First-principles data

| formula | space group | system | method | remark | result |
|---|---|---|---|---|---|
| CrMoNi8 | P4/m | - | r²SCAN | - | calculated density 9.396 g/cc; ⟨d_NN⟩ 2.462 angstrom; lattice parameter a 5.596 angstrom; unit-cell edge length c 3.485 angstrom; average distance from Cr to its 12 nearest neighbors 2.464 angstrom; average distance from Mo to its 12 nearest neighbors 2.513 angstrom |
| AsNb4P3 | C2 | (001) biaxial strain, ε = -0.75% | r²SCAN | without LO-TO splitting | top zone-centre optical mode 400 cm⁻¹ |
| zinc blende GaN | - | shear strain of +2.4% between the [110] and [001] directions | GGA-PBEsol | - | E(ε) − E(0) 3.085 meV/atom; σ_shear 3.618 GPa |
| SiSn | Pmna | - | HSE | - | calculated bandgap 0.00 eV |